DFT results

With DFT-r2SCAN, we obtain for Ca₂Pd₆Si₃ (P6̄2m) a volume of 17.6 Å³ per atom.

With DFT-r2SCAN, we obtain for In2WO6 (P212121) a volume of 12.3 Å³ per atom.

With r2SCAN+rVV10, we obtain for BaMgP₂ (Cm) a volume of 25.0 Å³ per atom.

Calculations on TlRuH2F8 (C2/m) with r2SCAN+rVV10 yield a volume of 14.0 Å³ per atom.

With DFT-r2SCAN, we obtain for CaMgB₁₄ (Imma) a volume of 8.1 Å³ per atom.

With DFT-r2SCAN, we obtain for Mg₃PdIn₃ (P6₃/mmc) a volume of 21.3 Å³ per atom.

With r2SCAN+rVV10, we obtain for Tl₅USe₄ (C2/m) a volume of 30.4 Å³ per atom.

Calculations on WRh2Pd4 (C2/m) with DFT-r2SCAN yield a volume of 14.6 Å³ per atom.

With DFT-r2SCAN, we obtain for CaPd₅In₂ (I4/mmm) a volume of 17.4 Å³ per atom.

With r2SCAN+U, we obtain for TlCoCl₃ (Pbca) a volume of 25.0 Å³ per atom.

Calculations on Na₂Cd₂PoO₆ (C2/m) with DFT-r2SCAN yield a volume of 14.2 Å³ per atom.

Calculations on MnVI₆ (C2/m) with r2SCAN+U+rVV10 yield a volume of 35.4 Å³ per atom.